Simulation summary

1. CHA zeolite SiO2 with 10 bridging S atoms: PBE-D3 optical refractive index 1.630, ε(0) 4.15, theoretical density 1.76 g/cm^3
2. NiPdO4 (space group P21/c, no. 14): r2SCAN+rVV10 cell volume per atom 9.8 Å3/atom